DFT results

[r2SCAN+U] MnOF2 (space group P4/mbm): maximum on-site magnetic moment = 2.87 μ_B, saturation magnetisation μ_0M_s = 0.68 T, modulus of the electron spin polarization P(EF) = 100 %, energy advantage of parallel spin alignment over the best alternative arrangement = 110.4 meV per magnetic atom
[r2SCAN+rVV10] Rb5Sn2I3 (space group C2): ρ = 3.63 g/cm³, cohesive energy of the solid = 2.67 eV per atom
[r2SCAN+D4] SbPCl10 (space group P4/n, tetragonal): mean atomic volume = 28.3 Å³/atom
[DFT (r2SCAN)] NaPrMn2O6 (space group R32, rhombohedral): maximal altermagnetic spin-splitting energy = 0.16 eV, energy of the lowest non-altermagnetic order relative to the lowest altermagnetic order = 8.4 meV per magnetic atom